DFT results

ωB97M-V/SMD//B3LYP-D4 with no outer waters run on [SbCl5]²⁻(aq), square pyramidal, singlet finished: intrinsic atomic orbital charge on Sb = 1.20 e, mean intrinsic atomic orbital charge per Cl ligand = -0.64 e
PBEsol (partly with r2SCAN force constants) run on baddeleyite (zirconium oxide) (remark: the longest shear waves are probably too slow) finished: direction-averaged slow transverse sound speed = 3.54 km/s, direction-averaged fast transverse sound speed = 4.31 km/s
r²SCAN run on amorphous InGaO_x (In/Ga = 2/1), O atom (bonded to 2 In and 1 Ga; 2.93 Å from the defect) at interstitial H (charge -1; as H on metal; nearest metals In at 1.9 Å, Ga at 2.4 Å, In at 2.6 Å, Ga at 2.9 Å and In at 3.0 Å) (remark: not checked against measurements; a learned potential made the glass; usually not the lowest form at this charge; without the cell's charged background, about 0.2 eV higher per unit of positive charge; with the core hole its sign may differ) finished: initial-state O 1s binding-energy shift (relative to its element's mean in the defect-free film) = 0.04 eV, initial-state O 1s binding-energy shift (relative to the same atom without the defect) = -0.03 eV
HSE06 run on sapphire (aluminium oxide), V_O-Si_Al pair, charge -2, spin 1/2, about C1 symmetry, nucleus: Al with 5 O at 1.79 to 2.16 Å, 2.33 Å from the atom with the most spin finished: quadrupole coupling eQVzz/h of ²⁷Al = -15.0 MHz, field-gradient asymmetry η = 0.53, net spin on the atom (in its Voronoi cell) = 0.051 electrons, net s spin on the atom (in its PAW sphere) = 0.012 electrons, net p spin on the atom (in its PAW sphere) = 0.012 electrons, net d spin on the atom (in its PAW sphere) = 0.004 electrons
optB88-vdW//rev-vdW-DF2 run on reaction P2* → 2 P* on Si-terminated C54-TiSi2(111) (remark: not checked against measurements) finished: reaction energy (each species adsorbed separately) = -0.17 eV
HSE06 run on hafnium zirconate (Pc), interstitial lithium (Li_i) diffusion, an ordered alloy, path: the lowest for long-range travel along one line, charge +1 (remark: not checked against measurements) finished: migration barrier = 1.20 eV
r2SCAN+rVV10 run on bare Ru(0001) slab, trihydrido(trimethylamine)aluminium adsorbed on a full inhibitor layer of aniline (bound by aniline → C6H6N* + ½ H2; 1.9 per nm²), less one molecule per cell,, lateral cell area: 1.57 nm² finished: shortest distance from the molecule's Al to the surface's Ru = 2.41 Å, height of the precursor's Al above the undisturbed layer's top heavy atom = -0.4 Å, net Bader charge of the adsorbed molecule = 0.81 e
transition-state theory on HSE06-D3(BJ)//r2SCAN+rVV10 with a CCSD(T) cluster correction run on β-phase Si3N4 (0001) surface functionalized with NH2 at 6.0 groups/nm² and NH at 6.0 groups/nm², etch step (*N)2(*NH)SiH + HF(g) + H2O(g) → (*N)2SiHF···*NH2 + H2O(g) (HF adding across the Si-N back bond (to *NH), with H2O as the proton's relay), periodic slab with a lateral area of 1.50 nm² (remark: r2SCAN+rVV10 missed its lab check on barriers; the products lie above the transition state) finished: log10 of the rate constant of crossing the barrier in s⁻¹ (from the adsorbed state, 25 °C) = -4.0, log10 of the rate constant of crossing the barrier in s⁻¹ (from the adsorbed state, 250 °C) = 2.8, log10 of the rate constant of crossing the barrier in s⁻¹ (from the adsorbed state, 600 °C) = 6.5
r²SCAN run on amorphous-phase Ga2O3, O atom (of a hydroxyl; neighbours Ga at 1.87 Å (which has 4 O), Ga at 1.89 Å (4 O); H at 0.975 Å; 0.98 Å from the defect) at an O vacancy holding two H (charge +2; as one H on metal and a hydroxyl; the missing O was bonded to 3 Ga; nearest metals Ga at 1.8 Å, Ga at 1.9 Å, Ga at 2.4 Å, Ga at 3.1 Å and Ga at 3.5 Å) (remark: not checked against measurements; a learned potential made the glass; without the cell's charged background, about 0.2 eV higher per unit of positive charge; with the core hole its sign may differ) finished: initial-state O 1s binding-energy shift (relative to its element's mean in the defect-free film) = 0.49 eV, initial-state O 1s binding-energy shift (relative to the same atom without the defect) = 0.66 eV
transition-state theory on r2SCAN+rVV10 run on a-SiO2 slab with 4.1 surface OH per nm², RuO4 adsorbed on a full inhibitor layer of HCOOH (bound by HCOOH + OH* → CHO2* + H2O; 4.1 per nm²), 1.45 nm² surface unit cell, gas-phase pressure of 10 Pa (remark: not checked against measurements; one patch of a glass that a learned potential made; the slab has a lower form; with estimated vibrations) finished: log10 of the equilibrium fractional coverage by the intact molecule, ignoring reactions (250 °C) = -5.2
PBE0-D3(BJ)//ωB97X-D3(BJ) run on gas-phase dissociation BCpCl2 → BCpCl + Cl (remark: not checked against measurements) finished: bond dissociation energy at 0 K = 4.78 eV
transition-state theory on r2SCAN-D4//PBE0-D3(BJ) run on gas-phase reaction ZnH(OtBu) → ZnH(OH) + Me2C=CH2 (remark: not checked against measurements) finished: log10 of the high-pressure rate constant in s⁻¹ (200 °C) = -11.5, log10 of the high-pressure rate constant in s⁻¹ (300 °C) = -7.0, log10 of the high-pressure rate constant in s⁻¹ (400 °C) = -3.8
r²SCAN run on aluminium (Fm-3m), S off-centre on a vacant Al site, supercell, N_sites = 108 finished: Bader charge of S = -1.78 e, shortest S-Al distance = 2.38 Å, displacement of S off the lattice site = 0.68 Å, coordination number of S = 3, relaxation volume = 5.8 Å³, lowest principal value of the elastic dipole tensor = 1.6 eV
TASK on r2SCAN geometries run on Ia-3 phase of In2O3 with niobium incorporated at 3.12% of its indium sites (9.5×10²⁰ dopants per cm³), periodically repeated neutral dopants, site with 6 O neighbors and point symmetry 2, r2SCAN lattice constants of the pristine host, no SOC (remark: the same calculation in HSE06 missed its lab check; another form is close in energy, and other methods may prefer it; its carriers are neither clearly free nor bound) finished: calculated change in the band gap on doping (between the host-like band edges) = 0.028 eV
LAK ΔSCF on r2SCAN geometries run on reduced-density amorphous InGaZnO4 (ρ = 5.24 g cm⁻³), O atom (neighbours Zn at 2.06 Å (which has 3 O), In at 2.13 Å (5 O), In at 2.15 Å (6 O), In at 2.19 Å (5 O); 3.25 Å from the defect) at interstitial H (charge -1; as H on metal; nearest metals Zn at 1.6 Å, Zn at 1.7 Å, In at 3.3 Å, Zn at 3.4 Å and Zn at 3.4 Å) (remark: not checked against measurements; a learned potential made the glass; usually not the lowest form at this charge; without the cell's charged background, about 0.2 eV higher per unit of positive charge) finished: core-level O 1s binding-energy shift (relative to its element's mean in the defect-free film) = -0.47 eV
r2SCAN ΔSCF on r2SCAN+rVV10 geometries run on clean NiSi(010) slab (Miller indices referred to the Pnma cell with b shortest), F atom (bonded to C; one of 3 alike) of intact adsorbed CF3COOH, θ = 0.89 nm⁻² (remark: not checked against measurements; the thin slab distorts; the surface is metastable, as it has a lower form; at best metastable, as a reacted form is lower) finished: core-level F 1s binding-energy shift (relative to F bonded to C in gaseous CF3COOH, after adding the adsorbate-free surface's work function) = -2.11 eV, initial-state part of the F 1s shift (relative to F bonded to C in gaseous CF3COOH, after adding the adsorbate-free surface's work function) = -0.29 eV, final-state (screening) part of the F 1s shift (relative to F bonded to C in gaseous CF3COOH, after adding the adsorbate-free surface's work function) = -1.82 eV
LAK run on TaRhGe (Pnma), r2SCAN structure, axes b < a < c finished: product ρλ of resistivity and mean free path (constant mean free path, along a) = 70.1 ×10⁻¹⁶ Ω m², product ρλ of resistivity and mean free path (constant mean free path, along b) = 56.1 ×10⁻¹⁶ Ω m², product ρλ of resistivity and mean free path (constant mean free path, along c) = 79.2 ×10⁻¹⁶ Ω m², product ρλ of resistivity and mean free path (constant mean free path, from the conductivity's mean over directions) = 67.1 ×10⁻¹⁶ Ω m²
r2SCAN with HSE06 band edges run on hafnium(IV) silicate (I41/amd), Al_Si (remark: a further charge may be stable; this method missed its lab check) finished: highest stable charge = 0.00 e, lowest stable charge = -1 e
PBEsol ΔSCF on r2SCAN geometries run on zinc monoxide, V_O-Cu_Zn pair, charge +1, atom: O with 4 Zn at 1.90 to 2.01 Å, 3.2 Å from the defect (remark: such values missed their lab check) finished: core-level O 1s binding-energy shift (relative to the perfect crystal) = 0.59 eV
RPBE//rev-vdW-DF2 run on *Al(C2H5)2F → *Al(C2H5)2 + *F on the Al/Ni-terminated NiAl(110) facet finished: activation barrier from the adsorbed reactant = 0.44 eV, energy of the transition state relative to the gas-phase reactant = 0.02 eV
LAK on r2SCAN geometries run on amorphous GaZnO_x (Ga/Zn = 1/1), Ga atom (neighbours O at 1.79, 1.83 and 1.85 Å; H at 1.70 Å; nearest metal Ga at 3.00 Å; 1.7 Å from the defect) at an O vacancy holding one H (charge 0; as H on metal; the missing O was bonded to 2 Ga and 1 Zn; nearest metals Ga at 1.6 Å, Ga at 1.9 Å, Zn at 2.5 Å, Zn at 3.0 Å and Zn at 3.3 Å) (remark: not checked against measurements; a learned potential made the glass; the isotropic part lacks core polarization; this form is never the stable one in HSE06) finished: isotropic ⁶⁹Ga hyperfine coupling = 193 MHz, principal ⁶⁹Ga hyperfine value (smallest in size) = 174 MHz, principal ⁶⁹Ga hyperfine value (middle in size) = 174 MHz, principal ⁶⁹Ga hyperfine value (largest in size) = 232 MHz
r2SCAN+rVV10 run on single Na atom on freestanding 1T-HfS2 monolayer with one S vacancy in the top S layer, adatom binding site reached from the lower side finished: Bader charge of Na = 0.90 e, Hirshfeld moment of Na = 0.00 μB, net spin moment = 1 μB, shortest Na-S distance = 2.74 Å
PBEsol on HSE06 geometries run on 4H-carborundum (P63mc), C_i, 4H polytype, charge 0, spin 1, about Cs symmetry, nucleus: Si with 4 C at 1.78 to 1.89 Å, 2.64 Å from the atom with the most spin finished: net spin on the atom (in its Voronoi cell) = 0.059 electrons
ωB97M-V with measured sublimation enthalpies run on reaction RhCp(CO)2(g) + 5 O2(g) → Rh(s) + 5 CO2(g) + 2 CO(g) + 5/2 H2(g) (remark: this method missed its lab check) finished: reaction enthalpy at 298 K = -20.94 eV